First-principles data

barium strontium cadmium arsenide (BaSrCdAs2) (Cmc21, orthorhombic), ε_biax = -3% in the (001) plane, all other strains zero; HSE06; lowest optical phonon at the zone centre (negative if imaginary) 64.30 cm⁻¹
AgAuCuPSe4 (I-4); HSE06 (remark: doubtful: the cell and its end members may not have kept one structure); energy of mixing from Ag2CuPSe4 and Au2CuPSe4 in the I-4 structure -4.534 meV/atom
lanthanum copper antimonide (LaCuSb) (P63mc, hexagonal), at the lattice parameters of LaPtSb; PBEsol; density of states within about 0.2 eV of the Fermi level 0.863 states/eV per atom; Drude plasma energy (mean over directions) 3.119 eV; Drude plasma energy (in the basal plane) 3.067 eV; Drude plasma energy (along c) 3.221 eV; resistivity times mean free path, ρλ (mean over directions) 15.99 10⁻¹⁶ Ω m²; resistivity times mean free path, ρλ (in the basal plane) 17.98 10⁻¹⁶ Ω m²
iron tetranitride (P-1, triclinic), ε_biax = -3% in the (001) plane, all other strains zero; r2SCAN; net moment 0.00 μB per atom
terbium ruthenium boride (TbRu2B2) (I4/mmm, tetragonal); r2SCAN; density of states within about 0.2 eV of the Fermi level 1.221 states/eV per atom; spin polarisation near the Fermi level -65.32 %; largest spin moment on one atom 5.984 μB
intermetallic Pt5Pd (P4/mmm, tetragonal); LAK; density of states within about 0.2 eV of the Fermi level 1.860 states/eV per atom
Li2Ga2STe3 (C2); PBEsol (remark: without LO-TO splitting); top optical phonon 373 cm⁻¹
CrSbF6 (R-3, rhombohedral); PBEsol+U; largest spin moment on one atom 2.851 μB
Ga6Se5S (P3m1, trigonal), at 1.5 gigapascals; r2SCAN+D3(BJ) (remark: without LO-TO splitting); top optical phonon 337 cm⁻¹
magnesium silver gallium telluride (MgAgGaTe3) (Cm, monoclinic); r2SCAN; volume 31.8 Å³ per atom
LuSb2O4Cl (P4/mmm, tetragonal), ε_biax = +2.4% in the (100) plane, all other strains zero; PBEsol; lowest optical phonon at the zone centre (negative if imaginary) 61.35 cm⁻¹; mean electronic relative permittivity 6.108; long-wavelength refractive index (mean over directions) 2.471
HfSn3O8 (P2); r2SCAN; density 7.656 g/cm³; mean distance to the nearest neighbour 2.034 Å; lattice constant a 4.799 Å; lattice constant b 5.730 Å; lattice constant c 5.227 Å; β of the conventional cell 90.76 °